With r²SCAN, we obtain for the (20-1) facet of NiTi<sub>4</sub>S<sub>8</sub> (No. 12) (outermost layer a half-occupied layer of Ni, subsurface 4 S) a work function of 5.18 eV.